When GaIn2P3 (Immm, orthorhombic) (same cell size and shape as In2GaAs3) is calculated with DFT (r2SCAN), the average nearest-neighbor distance is 2.739 Å and the mean distance between the phosphorus site and the 6 closest atoms is 2.789 Å. We ran r2SCAN+D3(BJ) on ordered VMo0.5W0.5S4 (Pmm2, orthorhombic) (same cell size and shape as Ta2MoWS8) and found that its average nearest-neighbor distance is 2.381 Å and its mean distance between the vanadium site and the 6 closest atoms is 2.374 Å.